Simulation summary

ordered KCaAs0.5P0.5 in P4mm was studied in DFT-HSE06, where its excess enthalpy over a mechanical mixture of P4/nmm KCaAs and P4/nmm KCaP equals 1.637 meV atom⁻¹.
Within r2SCANh, ordered KCaAs0.25P0.75 in I4mm (remark: doubtful: it includes the strain energy of another functional's geometry) is found to have an excess enthalpy over a mechanical mixture of P4/nmm KCaAs and P4/nmm KCaP of 0.694 meV atom⁻¹.